{"formula": "amorphous indium-gallium oxide (1:5 In:Ga)", "case": "O atom (bonded to 1 In and 2 Ga at 1.89 to 2.13 Å), defect-free, quenched sample 7", "xc": "HSE06 on r2SCAN geometries", "remark": "such values missed their lab check; a learned potential made the glass", "quadrupole coupling C_Q of ¹⁷O [MHz]": 5.77}
{"formula": "amorphous gallium-zinc oxide (1:1 Ga:Zn)", "case": "O atom (bonded to 1 Ga and 2 Zn at 1.82 to 1.94 Å) (the higher in coupling of 2 such), defect-free, quenched sample 5", "xc": "HSE06 on r2SCAN geometries", "remark": "such values missed their lab check; a learned potential made the glass", "quadrupole coupling C_Q of ¹⁷O [MHz]": 5.46}
{"formula": "InGaZnO₄ with an amorphous structure", "case": "O atom (bonded to 1 In, 1 Ga and 2 Zn; 3.23 Å from the defect) at an O vacancy with one H 2.6 Å away (charge -1; as H on metal; the missing O was bonded to 1 In, 1 Ga and 1 Zn; the metals nearest to the vacant site are In at 1.5 Å, Ga at 1.6 Å, Ga at 2.6 Å, Ga at 3.5 Å and Ga at 3.6 Å)", "xc": "LAK on r2SCAN geometries", "remark": "such values missed their lab check; a learned potential made the glass; the structure isn't a minimum in HSE06; metals trap two of the electrons, and in HSE06 such forms are almost never as stable as charge +1", "quadrupole coupling C_Q of ¹⁷O [MHz]": -2.33}
{"formula": "amorphous gallium-zinc oxide (2:1 Ga:Zn)", "case": "O atom (bonded to 2 Ga and 1 Zn at 1.82 to 1.90 Å), defect-free, quenched sample 8", "xc": "DFT-r2SCAN", "remark": "such values missed their lab check; a learned potential made the glass", "quadrupole coupling C_Q of ¹⁷O [MHz]": 5.52, "field-gradient asymmetry η": 0.31}
{"formula": "amorphous indium-zinc oxide (1:2 In:Zn)", "case": "O atom (bonded to 3 In and 1 Zn; to 3 In without the defect; 2.61 Å from the defect) at interstitial H (charge -1; as a hydroxyl; nearest metals Zn at 2.4 Å, Zn at 2.5 Å, In at 2.9 Å, Zn at 3.0 Å and In at 3.1 Å)", "xc": "DFT-r2SCAN", "remark": "such values missed their lab check; a learned potential made the glass; it may ionize in a larger cell; metals trap two of the electrons, and in HSE06 such forms are almost never as stable as charge +1; includes a lasting rearrangement of the glass; the sign means little, as η is near 1", "quadrupole coupling C_Q of ¹⁷O [MHz]": -3.78, "field-gradient asymmetry η": 0.95}
{"formula": "non-crystalline In–Ga–Zn oxide with [In]:[Ga]:[Zn] = 10:1:1", "case": "O atom (bonded to 3 In at 2.04 to 2.12 Å), defect-free, quenched sample 6", "xc": "HSE06 on r2SCAN geometries", "remark": "such values missed their lab check; a learned potential made the glass", "quadrupole coupling C_Q of ¹⁷O [MHz]": 5.78}
{"formula": "amorphous gallium-zinc oxide (5:1 Ga:Zn)", "case": "O atom (bonded to 3 Ga; 3.88 Å from the defect) at an O vacancy holding two H (charge +2; as one H on metal and a hydroxyl; the missing O was bonded to 2 Ga and 1 Zn; nearest metals Ga at 1.8 Å, Ga at 2.1 Å, Zn at 2.5 Å, Ga at 2.9 Å and Ga at 3.1 Å)", "xc": "HSE06 on r2SCAN geometries", "remark": "such values missed their lab check; a learned potential made the glass", "quadrupole coupling C_Q of ¹⁷O [MHz]": -4.90}
{"formula": "non-crystalline In–Ga–Zn oxide with [In]:[Ga]:[Zn] = 3:1:1", "case": "O atom (bonded to 2 In and 2 Ga at 1.95 to 2.47 Å), defect-free, quenched sample 6", "xc": "HSE06 on r2SCAN geometries", "remark": "such values missed their lab check; a learned potential made the glass", "quadrupole coupling C_Q of ¹⁷O [MHz]": 1.35}
{"formula": "amorphous indium-zinc oxide (5:1 In:Zn)", "case": "O atom (bonded to 1 In and 3 Zn; 3.67 Å from the defect) at interstitial H (charge -1; as H on metal; nearest metals In at 1.9 Å, In at 2.0 Å, In at 2.9 Å, Zn at 3.1 Å and Zn at 3.4 Å)", "xc": "DFT-r2SCAN", "remark": "such values missed their lab check; a learned potential made the glass; usually not the lowest form at this charge", "quadrupole coupling C_Q of ¹⁷O [MHz]": 1.90, "field-gradient asymmetry η": 0.76}
{"formula": "non-crystalline In–Ga–Zn oxide with [In]:[Ga]:[Zn] = 3:1:2", "case": "O atom (bonded to 2 In and 1 Zn; 3.72 Å from the defect) at interstitial H (charge -1; as a hydroxyl; nearest metals In at 2.5 Å, In at 2.6 Å, Zn at 2.6 Å, Zn at 2.7 Å and Zn at 2.7 Å)", "xc": "HSE06 on r2SCAN geometries", "remark": "such values missed their lab check; a learned potential made the glass; metals trap two of the electrons, and in HSE06 such forms are almost never as stable as charge +1; includes a lasting rearrangement of the glass", "quadrupole coupling C_Q of ¹⁷O [MHz]": 5.67}
{"formula": "non-crystalline In–Ga–Zn oxide with [In]:[Ga]:[Zn] = 3:2:1", "case": "O atom (bonded to 1 In, 1 Ga and 1 Zn; 3.94 Å from the defect) at an O vacancy holding one H (charge -1; as H on metal; the missing O was bonded to 1 In, 1 Ga and 1 Zn; nearest metals Zn at 1.9 Å, Ga at 1.9 Å, In at 2.2 Å, Ga at 3.2 Å and In at 3.7 Å)", "xc": "HSE06 on r2SCAN geometries", "remark": "such values missed their lab check; a learned potential made the glass; metals trap two of the electrons, and in HSE06 such forms are almost never as stable as charge +1", "quadrupole coupling C_Q of ¹⁷O [MHz]": 4.94}
{"formula": "amorphous In-Ga oxide (In:Ga = 3:1)", "case": "O atom (bonded to 4 In at 2.07 to 2.35 Å), defect-free, quenched sample 7", "xc": "DFT-r2SCAN", "remark": "such values missed their lab check; a learned potential made the glass", "quadrupole coupling C_Q of ¹⁷O [MHz]": 1.96, "field-gradient asymmetry η": 0.34}